First-principles data

| crystal | space group | system | method | result |
|---|---|---|---|---|
| HgGaTeI | - | neutral antisite Ga on the Te sublattice (Ga_Te) in a sheet, 36 atoms/cell | r²SCAN | height between the outermost atoms 5.551 Å; mean outward shift of the defect site's first shell of neighbours 0.025 Å; largest shift of a host atom 0.087 Å |
| SbS2 | - | substitutional Bi on the S site (Bi_S) (next to 1 Sb) in a sheet, 1 out of 20 | HSE | height between the outermost atoms 2.915 Å; mean distance from the doped site to its nearest neighbour 2.926 Å |
| Zr3TaSe8 | - | substitutional P on the Se site (P_Se) (site 4 of 4) in a sheet, with 4.17% phosphorus | r²SCAN | height between the outermost atoms 3.213 Å; mean distance from the doped site to its 3 nearest neighbours 2.522 Å; change in area per atom 0.514 % |
| α-titanium trichloride | R-3, #148 | 2D sheet, 2L | r2SCAN+D3(BJ) | height between the outermost atoms 8.631 Å; mean spacing of the layers 5.852 Å |
| Sn3S4Se2 | - | substitutional P on the Se site (P_Se) in a sheet, with 25% phosphorus | r²SCAN | height between the outermost atoms 3.296 Å; mean distance from the doped site to its 3 nearest neighbours 2.613 Å; change in area per atom -1.740 % |
| Rb2NiH4 | - | (100) surface slab, around 9 Å in thickness, indices relative to the ordered structure's axes, outermost H exchanged for Cl | GGA-PBEsol | height between the outermost atoms 9.117 Å; distance from a replaced site to the nearest atom of the rest of the film 2.152 Å |
| MgSnAt4 | - | neutral At vacancy (next to 1 Mg and 2 Sn) in a sheet, 36-atom cell | r²SCAN | height between the outermost atoms 3.949 Å; mean outward shift of the defect site's first shell of neighbours -0.094 Å; largest shift of a host atom 0.541 Å |
| CoC4N2H4Cl2 | Cmmm, #65 | 2D sheet, 2L | r2SCAN+rVV10 | height between the outermost atoms 10.15 Å; mean spacing of the layers 6.019 Å |
| HfSHBr | R3m, #160 | 2D sheet, 1-layer slab | HSE06+D3 | height between the outermost atoms 3.487 Å; lattice constant a 3.502 Å |
| Pd5SnSe2 | - | neutral antisite Se on the Sn sublattice (Se_Sn) in a sheet, 32 atoms/cell | r²SCAN | height between the outermost atoms 6.907 Å; mean outward shift of the defect site's first shell of neighbours 0.017 Å; largest shift of a host atom 0.094 Å |
| Th2S2SeH2 | R-3m, #166 | 2D sheet, 1-layer slab | r2SCAN+D3(BJ) | height between the outermost atoms 7.279 Å; lattice constant a 4.018 Å |
| ordered NiTe0.5Se1.5 | - | neutral Te vacancy (V_Te) in a sheet, 36 atoms/cell | r²SCAN | height between the outermost atoms 3.047 Å; mean outward shift of the defect site's first shell of neighbours 0.051 Å; largest shift of a host atom 0.100 Å |
| NaAlP2Se6 | - | neutral Al vacancy (V_Al) in a sheet, 40 atoms/cell | r²SCAN | height between the outermost atoms 3.671 Å; mean outward shift of the defect site's first shell of neighbours 0.112 Å; largest shift of a host atom 0.179 Å |
| ordered GaTe0.375Se0.625 | - | substitutional As on the Se site (As_Se) (site 1 of 5) in a sheet, with 6.67% arsenic | r²SCAN | height between the outermost atoms 4.960 Å; mean distance from the doped site to its 3 nearest neighbours 2.445 Å; change in area per atom 0.505 % |
| Zr3Se4Te2 | - | substitutional S on the Te site (S_Te) in a sheet, with 16.7% sulfur | HSE | height between the outermost atoms 3.750 Å; mean distance from the doped site to its 3 nearest neighbours 2.558 Å; change in area per atom -0.907 % |
| BiRhBr6 | - | neutral Rh vacancy (V_Rh) in a sheet, 32 atoms/cell | r²SCAN | height between the outermost atoms 3.578 Å; mean outward shift of the defect site's first shell of neighbours 0.326 Å; largest shift of a host atom 0.464 Å |
| CdZn2Se3 | - | neutral Cd vacancy (V_Cd) in a sheet, 36 atoms/cell | r²SCAN | height between the outermost atoms 3.265 Å; largest shift of a host atom 0.392 Å |
| ZrBrCl | - | neutral Zr vacancy (V_Zr) in a sheet, 36 atoms/cell | GGA-PBEsol | height between the outermost atoms 3.762 Å; mean outward shift of the defect site's first shell of neighbours -0.011 Å; largest shift of a host atom 0.377 Å |
| ordered MoS0.5SeTe0.5 | - | substitutional Sb on the Te site (Sb_Te) in a sheet, with 25% antimony | HSE | height between the outermost atoms 3.718 Å; mean distance from the doped site to its 3 nearest neighbours 2.786 Å; change in area per atom -0.803 % |
| ordered BiOBr0.5I0.5 | - | neutral antisite I on the Br sublattice (I_Br) in a sheet, 24 atoms/cell | r²SCAN | height between the outermost atoms 6.262 Å; mean outward shift of the defect site's first shell of neighbours -0.003 Å; largest shift of a host atom 0.010 Å |
| Zr2VSe6 | - | neutral antisite vanadium on the Zr sublattice in a sheet, 36 atoms/cell | r²SCAN | height between the outermost atoms 3.120 Å; mean outward shift of the defect site's first shell of neighbours -0.129 Å; largest shift of a host atom 0.141 Å |
| BiSbTe3 | - | neutral antisite Bi on the Sb sublattice (Bi_Sb) in a sheet, 20 atoms/cell | r²SCAN | height between the outermost atoms 7.534 Å; mean outward shift of the defect site's first shell of neighbours 0.050 Å; largest shift of a host atom 0.089 Å |
| C3NH5Br | - | I substituting for Br in a sheet, 25% I | r²SCAN | height between the outermost atoms 4.133 Å; mean distance from the doped site to its 3 nearest neighbours 2.441 Å; change in area per atom 1.860 % |
| Mo3S2Se4 | - | neutral S vacancy (V_S) (site 1 of 2) in a sheet, 27 atoms/cell | HSE | height between the outermost atoms 3.393 Å; mean outward shift of the defect site's first shell of neighbours -0.015 Å; largest shift of a host atom 0.069 Å |